Computed values

HSE06 on r2SCAN geometries gives an H atom (neighbours Zn at 1.75 Å (which has 3 O), In at 1.98 Å (4 O), In at 2.02 Å (4 O); nearest O at 2.55 and 2.61 Å) at an O vacancy holding one H (charge 0; as H on metal; the missing O was bonded to 3 In; nearest metals In at 1.8 Å, In at 2.0 Å, In at 2.2 Å, Zn at 3.1 Å and Zn at 3.3 Å) in amorphous InGaZnO4 of low density (4.75 g/cm³) (remark: a learned potential made the glass; it may ionize in a larger cell; this form is never the stable one in HSE06) a net s spin on the atom (in its PAW sphere) of 0.038 electrons.